Computed values

HSE06 run on Si3C [P-6m2, #187], phosphorus substituting for carbon (P_C), substitution level 1/8 finished: energy of substitution = -1.84 eV
PET-OMat-S (machine-learned potential) run on W3MoS3Se5 [P3m1, #156], phosphorus substituting for selenium (P_Se) (site 1 of 5), substitution level 1/15 (remark: doubtful: it includes the strain energy of another functional's geometry) finished: energy of substitution = 0.88 eV
r2SCAN run on Ta4CuGa [I422, #97], cobalt substituting for copper (Co_Cu), substitution level 1/4 finished: energy of substitution = -0.28 eV
PBEsol run on La3Y5S8 [R-3m, #166], tellurium substituting for sulfur (Te_S) (next to 2 La and 4 Y), substitution level 1/16 finished: energy of substitution = 1.90 eV
HSE06 run on PtPdAgGa [P4mm, #99], aluminum substituting for gallium (Al_Ga), substitution level 1/8 finished: energy of substitution = -0.84 eV
LDA run on In7GaTe8 [C2, #5], tin substituting for indium (Sn_In) (site 5 of 5), substitution level 1/14 (remark: doubtful: it includes the strain energy of another functional's geometry) finished: energy of substitution = 0.73 eV
r2SCAN+D3(BJ)-ATM run on MgZr3N [Cmcm], Ti substituting for Zr (15-fold site), 1 in 18 finished: energy of substitution = 0.43 eV
SevenNet-0 (machine-learned potential) run on TiS [P-6m2], C substituting for S, 1 in 27 finished: energy of substitution = 1.76 eV
r2SCAN+rVV10 run on YMnGeO5 [P-1, #2], antimony substituting for germanium (Sb_Ge), substitution level 1/4 (remark: doubtful: it includes the strain energy of another functional's geometry) finished: energy of substitution = 2.57 eV
OFR2 run on LaZnSi [P-6m2, #187], gold substituting for zinc (Au_Zn), substitution level 1/8 (remark: doubtful: it includes the strain energy of another functional's geometry) finished: energy of substitution = -0.54 eV
SOGGA run on In6GaAs7 [I-4m2], Pb substituting for In (site 1 of 3), 1 in 12 finished: energy of substitution = 1.20 eV
PBEsol run on AgCu2I4 [P-42m], Cd substituting for Cu, 1 in 8 finished: energy of substitution = -1.14 eV
r2SCAN+rVV10 run on Ca2Co3O8 [C2/m, #12], chlorine substituting for oxygen (Cl_O) (site 1 of 3), substitution level 1/16 (remark: doubtful: it includes the strain energy of another functional's geometry) finished: energy of substitution = 1.60 eV
r2SCAN+rVV10 run on Ti3B4 [C2/m], Al substituting for B (3-fold site), 1 in 20 (remark: doubtful: it includes the strain energy of another functional's geometry) finished: energy of substitution = 3.89 eV
PBEsol run on K2HgGeI6 [R3, #146], gold substituting for mercury (Au_Hg), substitution level 1/4 finished: energy of substitution = 1.10 eV
r2SCAN run on La2Ir4GaSi3 [C222, #21], gadolinium substituting for lanthanum (Gd_La), substitution level 1/6 finished: energy of substitution = -0.02 eV
LDA run on Pt2AgS4 [I41/amd, #141], tellurium substituting for sulfur (Te_S), substitution level 1/16 (remark: doubtful: it includes the strain energy of another functional's geometry) finished: energy of substitution = 0.51 eV
PBEsol run on ZnTiNb2O8 [P2], In substituting for Zn, 1 in 4 finished: energy of substitution = 0.52 eV
LDA run on Ti6GaSi [P-6m2, #187], aluminum substituting for silicon (Al_Si), substitution level 1/6 (remark: doubtful: it includes the strain energy of another functional's geometry) finished: energy of substitution = 0.87 eV
PET-OMat-S (machine-learned potential) run on W2AgCuAl8 [P312, #149], niobium substituting for tungsten (Nb_W) (next to 9 Al and 3 Cu), substitution level 1/6 finished: energy of substitution = -0.48 eV
PBEsol run on CaScAu4Al2 [R-3m, #166], tin substituting for aluminum (Sn_Al), substitution level 1/8 finished: energy of substitution = 0.19 eV
SevenNet-l3i5 (machine-learned potential) run on Fe4IrCoSi2 [P-4m2], Al substituting for Si, 1 in 8 finished: energy of substitution = 0.15 eV
PBEsol run on ZrGe2N4 [R3m, #160], tin substituting for germanium (Sn_Ge) (3-fold site), substitution level 1/8 finished: energy of substitution = 0.23 eV
r2SCAN+SOC run on WSn3S4Se4 [R3m, #160], phosphorus substituting for sulfur (P_S) (next to 3 Sn), substitution level 1/8 (remark: doubtful: it includes the strain energy of another functional's geometry) finished: energy of substitution = 1.53 eV
LDA run on MgAgSb (magnesium silver antimonide) [I-4c2, #120], tellurium substituting for antimony (Te_Sb), substitution level 1/8 (remark: doubtful: it includes the strain energy of another functional's geometry) finished: energy of substitution = 0.04 eV
r2SCAN run on Pt5NiP [P4/mmm, #123], zinc substituting for nickel (Zn_Ni), substitution level 1/4 (remark: doubtful) finished: energy of substitution = -2.27 eV
PBEsol run on LaP2 [Cc], Sr substituting for La (site 3 of 4), 1 in 8 finished: energy of substitution = 1.65 eV
HSE06 run on WAl5 [P6322, #182], gold substituting for aluminum (Au_Al) (site 1 of 3), substitution level 1/30 finished: energy of substitution = 1.07 eV
vdW-DF2 run on Ti3TaC [C2/m, #12], oxygen substituting for carbon (O_C), substitution level 1/6 (remark: doubtful: it includes the strain energy of another functional's geometry) finished: energy of substitution = -4.02 eV
HSE06 run on Al5N3O3 [Pmm2, #25], fluorine substituting for oxygen (F_O) (2-fold site), substitution level 1/12 (remark: doubtful: it includes the strain energy of another functional's geometry) finished: energy of substitution = 1.93 eV
PBEsol run on Y2CS [R-3m], N substituting for C, 1 in 7 finished: energy of substitution = -2.97 eV
r2SCAN+rVV10 run on Fe3Ir [Fm-3m, #225], aluminum substituting for iron (Al_Fe) (next to 8 Fe), substitution level 1/24 finished: energy of substitution = -0.42 eV